compound; symmetry; functional; result
LiS8; P-1; LDA; electronic DOS in a window of about ±0.2 eV centered on the Fermi energy 0.200 states/eV per atom
CdK2FCl3; No. 71; HSE06; Debye temperature from elastic constants 219.5 K